Computed values

r2SCAN meta-GGA gives the (210) facet of orthorhombic ordered In0.5Al0.5As in Pna2_1 a surface energy of 0.63 J/m2.
r²SCAN+rVV10, against HSE06's band edges predicts that an interstitial hydrogen atom in tetragonal HgMgTe4Zn2 in I-4 has a defect's donor level, below the conduction-band bottom of 0.71 eV, a defect's acceptor level, above the valence-band top of 1.06 eV, a defect's deepest level, from the nearer band edge of 0.71 eV and a formation energy of interstitial H⁺ at the valence-band top of 0.91 eV.
Experiment gives P2S6Zn2 (C2/m) an optical gap of 3.4 eV. HSE06 hybrid DFT gives monoclinic P2S6Zn2 in C2/c a theoretical band gap of 3.74 eV.
r2SCAN meta-GGA predicts that the (001) facet of monoclinic AuNb3Pd2Pt6 in C2/m has a surface energy of 1.25 J/m2.
r2SCAN meta-GGA gives the (0001) facet of trigonal Nb6O11Si2 in P-3m1 an ionization energy of 6.12 eV.
r²SCAN+rVV10 gives KH2S3 in P-1 a hole self-trapping energy of 0.68 eV and a depth of the self-trapped hole's level of 1.77 eV.
HSE06 hybrid DFT gives hexagonal ordered MoTe1.5S0.5 in P6_3/mmc a theoretical least direct gap of 1.19 eV and a theoretical band gap with spin-orbit coupling of 1.08 eV.
r2SCAN meta-GGA gives Ba4Cu3O6(O2) in Cmcm a shear modulus of 35 GPa and a Young's modulus of 93 GPa.